4H-carborundum, N<sub>C</sub>-Ti<sub>Si</sub> pair, 4H polytype, charge 0, spin 1/2, on the hexagonal site of C and the quasi-cubic site of Si, about Cs symmetry, nucleus: Si with 4 C at 1.85 to 1.91 Å, 3.22 Å from the atom with the most spin, mean of 2 alike; DFT-HSE06 (remark: the isotropic part lacks core polarization); isotropic ²⁹Si hyperfine coupling a -11.4 MHz; axial ²⁹Si hyperfine coupling b (A∥ = a + 2b) -0.63 MHz
elemental silicon-I, Ga<sub>Si</sub>-Cr<sub>i</sub> pair, charge +1, spin 2, about Cs symmetry, nucleus: Si with 3 Si at 2.34 to 2.39 Å, 1 Ga at 2.45 Å and 1 Cr at 2.76 Å, 2.76 Å from the atom with the most spin; DD-PBE0 on HSE06 geometries (remark: the isotropic part lacks core polarization); isotropic ²⁹Si hyperfine coupling a -2.86 MHz; axial ²⁹Si hyperfine coupling b (A∥ = a + 2b) -2.34 MHz
beta-Si3N4 (P63/m), B on Si's site next to Mg on Si's site, charge -2, spin 1/2, about Cs symmetry, nucleus: Si with 4 N at 1.73 to 1.77 Å, 3.19 Å from the atom with the most spin, mean of 2 alike; PBEsol on HSE06 geometries (remark: the isotropic part lacks core polarization); isotropic ²⁹Si hyperfine coupling a 3.74 MHz; axial ²⁹Si hyperfine coupling b (A∥ = a + 2b) -0.61 MHz
α-quartz silicon(IV) oxide, Ga<sub>Si</sub>-Ga<sub>Si</sub> pair, charge -1, spin 1/2, about C1 symmetry, nucleus: Si with 4 O at 1.59 to 1.62 Å, 3.99 Å from the atom with the most spin; DD-PBE0 on HSE06 geometries (remark: the isotropic part lacks core polarization); isotropic ²⁹Si hyperfine coupling a 0.30 MHz; axial ²⁹Si hyperfine coupling b (A∥ = a + 2b) -0.24 MHz
HfSiO4 (I41/amd), Mn on Hf's site, charge 0, spin 3/2, about C2v symmetry, nucleus: Si with 4 O at 1.60 to 1.64 Å, 2.66 Å from the atom with the most spin; PBEsol on HSE06 geometries (remark: the isotropic part lacks core polarization); isotropic ²⁹Si hyperfine coupling a -4.21 MHz; axial ²⁹Si hyperfine coupling b (A∥ = a + 2b) -0.97 MHz
zinc blende SiGe, Co<sub>Si</sub>, an ordered alloy, charge -2, spin 3/2, about Td symmetry, nucleus: Si with 4 Ge at 2.39 to 2.40 Å, 7.86 Å from the atom with the most spin, mean of 12 alike; DD-PBE0 on HSE06 geometries (remark: the isotropic part lacks core polarization); isotropic ²⁹Si hyperfine coupling a -2.06 MHz; axial ²⁹Si hyperfine coupling b (A∥ = a + 2b) -0.34 MHz
zinc blende gallium monoarsenide, O<sub>As</sub>-Si<sub>Ga</sub> pair, charge +1, spin 1/2, about C1 symmetry, nucleus: Si with 1 O at 1.62 Å and 3 As at 2.38 to 2.48 Å, part of the defect, 3.96 Å from the atom with the most spin; PBEsol on HSE06 geometries (remark: this charge is never the stable one; rough, as it's sensitive to the k-mesh; the isotropic part lacks core polarization); isotropic ²⁹Si hyperfine coupling a -0.70 MHz; axial ²⁹Si hyperfine coupling b (A∥ = a + 2b) -2.08 MHz
ZrSiO4 (I41/amd), Al on Si's site next to P on Si's site, charge +1, spin 1/2, about Cs symmetry, nucleus: Si with 4 O at 1.63 Å, 3.32 Å from the atom with the most spin; PBEsol on HSE06 geometries (remark: the isotropic part lacks core polarization); isotropic ²⁹Si hyperfine coupling a 3.31 MHz; axial ²⁹Si hyperfine coupling b (A∥ = a + 2b) -0.21 MHz